Simulation summary

Formula; Space group; Case; Functional; Result; measured
AgMn3N; C222, orthorhombic; -; DFT-PBEsol; "DOS within ~0.4 eV of E_F 0.818 states/eV per atom; maximum site-projected spin moment 2.495 μB"; AgMn3N (Pm-3m): ordered moment 3.1 μB (for Mn)
NiPtSi2; Pmc21, orthorhombic; neutral Si on the Ni site, 32-atom cell; DFT-PBEsol; DOS within ~0.4 eV of E_F 0.301 states/eV per atom; -